First-principles data

Task: estimate the PET-OMat-S (machine-learned potential) result for Mn9PtNi2 (P4/mmm) (remark: not the ground state).
Answer: heat of formation -0.1 eV/atom

Task: estimate the PBEsol result for ordered Na0.5Li0.5Se (P3m1) (P3m1 site ordering, fraction of unlike pairs = 50%).
Answer: unit-cell edge length a 4.418 Å, unit cell dimension c 10.38 Å, crystallographic density Dx 3.556 g cm⁻³ and mean nearest-neighbour (NN) spacing 2.651 Å

Q: What does PBE give for Ti4GeSi (P-6m2)?
A: The bulk elastic modulus is 137 GPa.

Task: estimate the r2SCAN+D4+SOC result for K2AuF5 (Cmcm) (remark: doubtful).
Answer: effective mass of electrons 7.24 m_e